DFT-LDA run on β1-Cu3Al, +1.5% equibiaxial strain in (110) finished: mean density of states in a window of roughly ±0.2 eV centred on E_F = 0.268 states/eV per atom, Fermi velocity averaged over the Fermi surface = 11.82 10⁵ m/s